Task: estimate the PBE result for delta-Ni₂Al₃(0001) surface (19.6 Å film).
Answer: γ_surf 1.67 J/m^2

Task: estimate the PET-OMat-S (machine-learned potential) result for hexagonal Ni₂PAs(112̄0) surface in P6̄m2, No. 187 (8.7 Å film).
Answer: γ_surf 1.02 J/m^2

Task: estimate the PBE result for a (110)-oriented surface of NaCl (sodium chloride) (16.1 Å film).
Answer: γ_surf 0.32 J/m^2
In the lab, NaCl (Fm-3m) shows a surface energy of 0.3 J/m² (in air, splitting).

Task: estimate the PET-OMAD-S (machine-learned potential) result for the (001) surface of CrB-type CaSi in Cmcm (3.9 Å film).
Answer: γ_surf 0.86 J/m^2

Q: What does MEAM (force field) give for face-centered cubic cobalt(111) surface (6.1 Å film)?
A: The γ_surf is 1.92 J/m^2.
In experiments on Co (Fm-3m), the mean surface energy is 2.282 J/m² (high temperature, near melting point).

Task: estimate the PET-MAD-S 1.6+D3(BJ) (machine-learned potential) result for rhombohedral Hg₄CdTe₅(112̄0) surface in R3m, No. 160 (9.2 Å film).
Answer: γ_surf 0.31 J/m^2

Q: What does PBEsol give for the (11-20) surface of Al2PAs in P3m1 (11.8 Å film)?
A: The γ_surf is 0.80 J/m^2.

Q: What does PBE give for tetragonal hafnium oxide(100) surface (16.0 Å film) (remark: doubtful: it includes the strain energy of another functional's geometry)?
A: The γ_surf is 1.17 J/m^2.